Simulation summary

SrIrF7 [No. 12] was studied in DFT (r2SCAN), where its average volume per atom equals 14.6 A^3/atom. CoAlO3 [No. 12] was studied in r2SCAN+U, where its B_0 equals 206 GPa.